DFT results

formula  symmetry  case  theory  remark  result
short-circuited Mo(110)/wurtzite Al0.67Sc0.33N(0001)/Mo(110) capacitor  -  8 cation planes thick, ordered alloy with zigzag chains of the rarer cation, bcc Mo strained to fit the film, abrupt single-domain model, with Al in place of the metal of the electrode's first plane at its top interface, polarized away from the top interface  r2SCAN+rVV10  not checked against measurements  mean out-of-plane polar cation-anion offset in the bulk 0.50 Å
HfZrO4  P21, monoclinic  Pt_Zr, ordered alloy  DD-RSH-CAM  a charge may not be stable  zero phonon line (hole capture at charge -1) 3.39 eV; relaxation energy (hole capture at charge -1) 1.72 eV; mean phonon energy (hole capture at charge -1) 49 meV; lower bound on the Huang Rhys factor (hole capture at charge -1) 34.9; classical barrier to nonradiative capture (hole capture at charge -1) 0.40 eV; emission peak if radiative (hole capture at charge -1) 1.67 eV
stibnite Sb2S3  Pnma, orthorhombic  Al_Sb, Wyckoff position 4c, coordinated by 5 S at an average distance of 2.70 Å  r2SCAN+rVV10 with HSE06 band edges  a lower state may be missing; such peaks were too low in GaN  emission peak if radiative (hole capture at charge -2) 0.74 eV
vapor-phase conversion of SiH2I2 and SiH(CH3)3 into SiH3I and SiI(CH3)3 by exchange of ligands  -  -  ωB97X-D3(BJ)  -  Si-I distance (reacting bond in the first reactant) 2.41 Å; Si-I Mayer bond order (reacting bond in the first reactant) 1.18; Hirshfeld charge on the Si in the first reactant 0.24 e; Si-H distance (reacting bond in the second reactant) 1.49 Å; Si-H Mayer bond order (reacting bond in the second reactant) 0.94; Hirshfeld charge on the Si in the second reactant 0.36 e
Rh(cyclo[CCHCHCHCH]) adsorbed on Al/Rh-terminated RhAl(110) precovered with 2.0 Al(CH3) per nm²  -  supercell area of 1.01 nm²  r2SCAN+rVV10//rev-vdW-DF2  the same calculation in rev-vdW-DF2 missed its lab check on clean surfaces; an adsorbed state may be short-lived  formation energy (against Rh(s), CH4(g) and H2(g)) 5.69 eV; change in adsorption energy from the clean surface (positive if weaker) -1.23 eV
gas-phase ligand-exchange TS for GeCl3CH2CH3 + Zn(C2H5)2 → GeCl2(CH2CH3)2 + Zn(C2H5)Cl  -  reaction path with 2S+1 = 1  ωB97X-D3(BJ)  -  Ge-Cl distance (breaking bond) 2.24 Å; Ge-Cl Mayer bond order (breaking bond) 0.79; Zn-C distance (breaking bond) 2.14 Å; Zn-C Mayer bond order (breaking bond) 0.51; Ge-C distance (forming bond) 2.33 Å; Ge-C Mayer bond order (forming bond) 0.50
silicon (100) surface (2×1) whose dimers each carry one hydrogen atom and one OH group, with all the groups on the same side of the row  -  N atom (in C6H18N3Sn; bonded to 2 C and Sn; one of 3 alike) of the adsorbed product of the step O-H* + Sn(NMe2)4 → O-Sn(NMe2)3* + HNMe2, 0.85 nm⁻² coverage  HSE06 ΔSCF on r2SCAN+rVV10 geometries  its lab check passed, but had no case like this; the surface is metastable, as it has a lower form; the product may have lower forms  core-level N 1s binding energy (from the vacuum level of the adsorbate-free surface, calibrated to one measured line) 403.31 eV
adsorbate-free β-Si3N4(0001)  -  N atom (bonded to C and W, and to Si of the surface) of intact adsorbed W(NtBu)2(NMe2)2, 0.67 nm⁻² coverage  PBEsol ΔSCF on r2SCAN+rVV10 geometries  its lab check passed, but had no case like this; the surface is metastable, as it has a lower form; partly dissociated, with a bond stretched by over 18%; less sure, as electrons probably drifted into a level that the hole pulls down  core-level N 1s binding energy (from the vacuum level of the adsorbate-free surface, calibrated to one measured line) 402.98 eV; core-level N 1s binding-energy shift (relative to the substrate's own line) 0.17 eV
Bi_5 on clean rutile TiO2(110)  -  lowest-energy isomer identified, without surface reaction  DFT-PBEsol  the same calculation in r2SCAN+rVV10 missed its lab check; depends on the slab's thickness  binding energy per atom against isolated adatoms (positive if bound) 1.56 eV; energy to detach one atom as an isolated adatom 1.81 eV; binding energy per atom against free atoms (positive if bound) 2.59 eV; energy to split into adsorbed clusters of 3 and 2 atoms 1.96 eV
NH2NH adsorbed on Ru(10-15) precovered with 8.9 O per nm²  -  1.35 nm² cell  optB88-vdW//rev-vdW-DF2  the same calculation in rev-vdW-DF2 missed its lab check on clean surfaces; the layer rearranges into a higher form than its reference, and a lower one may exist; the search may have missed a lower arrangement of the layer  formation energy (against NH3(g) and H2(g)) 0.44 eV; change in adsorption energy from the clean surface (positive if weaker) 0.47 eV
α-GeSe  Pnma, orthorhombic  Ag_i, using elemental reference phases for the atomic chemical potentials  rev-vdW-DF2 with HSE06 band edges  a lower state may be missing; not checked against measurements  formation energy with Fermi level in mid gap 1.23 eV; most stable charge with Fermi level in mid gap 1 e
bixbyite In2O3  -  Mg_In–F_i, charge -1, spin 1/2, on the In site with 6 O at a mean 2.18 Å, about C1 symmetry, nucleus: In with 6 O at 2.15 to 2.28 Å and 1 F at 2.16 Å, 2.18 Å from the atom with the most spin  DFT-HSE06  a lower, rearranged state exists; the isotropic part lacks core polarization  principal ¹¹⁵In hyperfine value (smallest in size) -78.1 MHz; principal ¹¹⁵In hyperfine value (middle in size) -79.4 MHz; principal ¹¹⁵In hyperfine value (largest in size) -83.8 MHz
V_O near the a-Al2O3/a-SiO2 interface  -  0.9 Å into the amorphous SiO2 from interface 1, total charge +1, reaction: Si-H-Si → Si-Si + H on a nearby anion  DFT-r2SCAN  one path at one site in one model; not checked against measurements  forward barrier 1.24 eV; reverse barrier 1.04 eV; reaction energy (final less initial state) 0.20 eV
H_1 on Ir(110)  -  -  transition-state theory on RPBE with PBEsol's prefactor  the same calculation in r2SCAN+rVV10 missed its lab check on barriers  rate per path of hopping in the second easiest direction (25 °C) 1.8e+07 s⁻¹; rate per path of hopping in the second easiest direction (100 °C) 2.8e+08 s⁻¹; rate per path of hopping in the second easiest direction (250 °C) 6.9e+09 s⁻¹; rate per path of hopping in the second easiest direction (400 °C) 4.3e+10 s⁻¹
GeS2 with an amorphous structure  -  one H2O molecule, at the bottleneck in one periodic cell, closest contact 2.27 Å between H of the gas and S of the glass, opening centred 1.6 Å from the nearest atom of the undisturbed structure  r2SCAN on r2SCAN+rVV10 geometries  not checked against measurements; a learned potential made the glass; a lower path may be missing  barrier to permeation (highest point of the easiest path through the glass, relative to the free gas) 0.20 eV; barrier to diffusion (highest point of the easiest path through the glass, relative to the lowest site) 0.85 eV
germanium (100) surface (2×1) whose dimers each carry one hydrogen atom and one OH group, with all the groups on the same side of the row  -  Ta atom (in C8H24N4Ta; bonded to 4 N, and to O of the surface) of the adsorbed product of the step O-H* + Ta(NMe2)5 → O-Ta(NMe2)4* + HNMe2, 0.78 nm⁻² coverage  PBEsol ΔSCF on r2SCAN+rVV10 geometries  not checked against measurements; the product may have lower forms; less sure for a transition metal in a compound  core-level Ta 4f7/2 binding-energy shift (relative to Ta bonded to 5 N in gaseous Ta(NMe2)5) -0.23 eV
NiSi2  Fm-3m, cubic  Cd impurity, Δμ_i ≤ 0 and vacancy E_f ≥ 0 as the only bounds on the rich limits, no limits from other compounds  DFT-r2SCAN  this method missed its lab check; this route is in doubt  equilibrium activation energy of diffusion by Si vacancies, from its most stable site (Ni-rich) 1.38 eV; equilibrium activation energy of diffusion by Si vacancies, from its most stable site (Si-rich) 1.55 eV
RhSi  Pnma, orthorhombic  Y_Rh, Δμ_i ≤ 0 and vacancy E_f ≥ 0 as the only bounds on the rich limits, no limits from other compounds  DFT-r2SCAN  not checked against measurements; may not be converged with the cell's size  solution energy (Rh-rich, Y from bulk Y) 2.77 eV; solution energy (Si-rich, Y from bulk Y) 1.08 eV
molybdenite (MoS2)  P63/mmc, hexagonal  C_S–Re_Mo, 2H polytype, at the measured lattice, charge 0, Cs symmetry, local vibrational mode: the 2nd highest of 3  DFT-HSE06  -  harmonic wavenumber 602 cm-1
tetragonal PbTiO3  -  Sr_Ti, using elemental reference phases for the atomic chemical potentials  r2SCAN with HSE06 band edges  not converged with the cell's size; not checked against measurements  formation energy with Fermi level in mid gap 3.52 eV; most stable charge with Fermi level in mid gap -2 e
Co(tmeda)Cl2 + OH → Co(CH3N(CH3)CH2CHN(CH3)CH3)Cl2 + H2O (gas-phase abstraction)  -  tmeda: tetramethylethylenediamine  transition-state theory with Eckart tunneling on ωB97M-V//ωB97X-D3(BJ)  not checked against measurements; spin-contaminated; part of the path wasn't followed, so the barrier may be higher; a far lower saddle may exist  log10 of the reaction probability per collision (100 °C, high-pressure limit) -4.7; log10 of the reaction probability per collision (200 °C, high-pressure limit) -4.5; log10 of the reaction probability per collision (300 °C, high-pressure limit) -4.4; log10 of the reaction probability per collision (400 °C, high-pressure limit) -4.2
clean monoclinic ZrO2(-111)  -  ordered monolayer of the carboxylic acid C7HF5O2 (R-COOH → RCOO* + H*, R = pentafluorophenyl, H* on a surface anion), packing density 2.25 molecules/nm², 1 per supercell  optB88-vdW on rev-vdW-DF2 geometries  not checked against measurements  reaction energy per molecule (from the uncoated surface and the gas, negative if favourable) -2.95 eV
vacuum-separated HfO2 (111) slab containing 6 cation planes and constructed from the non-centrosymmetric orthorhombic structure (space group Pca2_1)  -  polar axis c, with 1 × (OH⁻ added on the positive face and H⁺ added on the negative face), doped with 1 Si for Hf per 45 Å² cell, dopants in the outermost cation layer at the polarization's negative face  r2SCAN+rVV10  not checked against measurements; includes a lasting rearrangement of the host  mean change on doping in the bond vectors of cation layer 1 (counted from the polarization's positive face) 0.00 Å; mean change on doping in the bond vectors of cation layer 2 (counted from the polarization's positive face) 0.00 Å; mean change on doping in the bond vectors of cation layer 3 (counted from the polarization's positive face) 0.01 Å; mean change on doping in the bond vectors of cation layer 4 (counted from the polarization's positive face) 0.02 Å; mean change on doping in the bond vectors of cation layer 5 (counted from the polarization's positive face) 0.08 Å; mean change on doping in the bond vectors of cation layer 6 (counted from the polarization's positive face) 0.48 Å
tetragonal GeO2  -  vacancy-mediated chlorine diffusion on the oxygen sublattice, path: the lowest for long-range travel, charge +1  DFT-r2SCAN  not checked against measurements  migration barrier 4.48 eV; migration volume (positive if pressure raises the barrier) 15.1 Å³; slope of the migration barrier with tensile biaxial strain in the (001) plane -324 meV/%; slope of the migration barrier with tensile strain under uniaxial stress along [100] (minimum over orientations) -121 meV/%; slope of the migration barrier with tensile strain under uniaxial stress along [100] (maximum over orientations) -50 meV/%
single Mg impurity atom in a borosilicate glass of composition four B to 15 Si  -  charge q = +2, average of all cells  DFT-r2SCAN  not checked against measurements; the glass is a bond-switching model  barrier to migrate 10 Å from its lowest site 1.47 eV
TaF5 on the Si-terminated (10-12) surface of TaSi2 precovered with 6.5 I/nm²  -  supercell area of 1.53 nm²  rev-vdW-DF2  this method missed its lab check on clean surfaces; the surface itself rearranges; an adsorbed state may be short-lived; the search may have missed a lower arrangement of the layer  adsorption energy (negative if bound) -0.50 eV
MoI4 adsorbed on Si-terminated Mo3Si(110) precovered with 3.7 N(CH3)2 per nm²  -  1.35 nm² cell  rev-vdW-DF2  the layer rearranges into a higher form than its reference, and a lower one may exist; the search may have missed a lower arrangement of the layer  net Bader charge on the adsorbate -0.77 e; work function change on adsorption 1.22 eV; highest harmonic wavenumber of the adsorbate 237 cm-1
hydroxyl-covered monoclinic HfO2(001) with a bridging OH density of 7.6 × 10¹⁴ cm⁻²  -  O atom (in C5HF6O2; bonded to C; accepting 2 H bonds from O) of reacted hexafluoroacetylacetone (enol) (split into C5HF6O2 (on Hf) and H (on O)), 0.95 nm⁻² coverage  HSE06 ΔSCF on r2SCAN+rVV10 geometries  its lab check passed, but had no case like this; other products may be lower  core-level O 1s binding energy (from the vacuum level of the adsorbate-free surface, calibrated to one measured line) 536.89 eV; core-level O 1s binding-energy shift (relative to the substrate's own line) 1.58 eV
tetragonal SrTiO3  I4/mcm  Cr on Ti's site, charge 0, spin 1, about C1 symmetry, nucleus: Ti with 6 O at 1.87 to 2.06 Å, 3.86 Å from the atom with the most spin, mean of 2 alike  DFT-HSE06  hardly checked against measurements for such a metal; some of the distortion may be the host's own  isotropic ⁴⁷Ti hyperfine coupling a 0.87 MHz; axial ⁴⁷Ti hyperfine coupling b (A∥ = a + 2b) 0.02 MHz
zircon-type ZrSiO4  -  F_O–H_i, charge +1, spin 1/2, about C1 symmetry, nucleus: O with 1 Si at 1.61 Å and 2 Zr at 2.20 to 2.23 Å, 2.2 Å from the atom with the most spin  r2SCAN on HSE06 geometries  this charge is never the stable one  net spin on the atom (in its Voronoi cell) 0.038 electrons
amorphous In-Ga-Zn-O (In:Ga:Zn = 1:1:4)  -  O atom (of those within 4 Å) whose 1s level changes most at an O vacancy holding one H (charge +1)  LAK ΔSCF on r2SCAN geometries  not checked against measurements; a learned potential made the glass; some sites include a lasting rearrangement of the glass  scatter (1σ) of the core-level O 1s binding-energy shift (over 18 sites) 0.43 eV
AlN(10-10) passivated with one NH2 group on every outermost Al and one H atom on every outermost N  -  band of the rock of NH2 bonded to Hf (2 modes per cell) at the reacting site after the step N-H* + N-Hf(NH2)3* → (N)2Hf(NH2)2* + NH3 (earlier: HfCl4 binds at N-H and loses Cl as HCl, then NH3 replaces the grafted group's Cl with NH2, releasing HCl (three times)), 0.9 nm² surface cell  rev-vdW-DF2  the product may have lower forms; less sure, as it couples to atoms that were held  harmonic wavenumber (intensity-weighted mean) 540 cm-1